{"compound": "Ga vacancy near the interface of SiO2 on the polar faces of Al0.25Ga0.75N", "system": "5.8 Å into the Al0.25Ga0.75N from interface 1, the metal face, (0001), of Al0.25Ga0.75N against SiO2, site bonded to 4 N", "method": "HSE06", "remark": "one site in one model; this method missed its lab check", "Fermi contact coupling of 14N at the atom carrying the most spin, charge state -1 [MHz]": 18.2}